Computed values

Ba6Mg2MnHfMo2O18 in Immm, #71 was studied in r²SCAN+U, where its maximum on-site magnetic moment equals 2.63 μ_B, its magnetization equals 0.00 T and its magnetic energy difference ΔE = E_other − E_FM (lowest-energy other order) equals -3 meV per magnetic atom.

Within r²SCAN, NaCu4Rh8O16 in P-6m2 (remark: the magnetic order is undecided) is found to have a maximum on-site magnetic moment of 0.19 μ_B, a magnetization of 0.10 T, a Fermi-level spin polarization magnitude of 78 % and a magnetic energy difference ΔE = E_other − E_FM (lowest-energy other order) of 0.0 meV per magnetic atom.